methylated amorphous SiO₂ with 2.8 Si-CH₃/nm² and 1.4 OH/nm² (model of SiOCH), reaction O-H* + Al(iBu)3 → O-Al(iBu)2* + isobutane (Al(iBu)3 = triisobutylaluminium), surface cell area 1.45 nm²
functional: optB88-vdW//r²SCAN+rVV10
remark: r2SCAN+rVV10 missed its lab check on barriers; crowded by its periodic images; one patch of a glass that a learned potential made; the slab may have a lower form
activation barrier (from the adsorbed state): 0.32 eV

H:Si(110) surface, reaction GaCH3(g) + H* → GaH(CH3)* (insertion in a surface bond) at a surface Si atom, cell area 1.25 nm²
functional: RPBE//r²SCAN+rVV10
remark: not checked against measurements
activation barrier (from the adsorbed state): 0.75 eV
transition-state energy (relative to the separated reactants): 0.89 eV
reverse barrier: 1.45 eV
overall barrier (largest rise from any state to a later one): 0.89 eV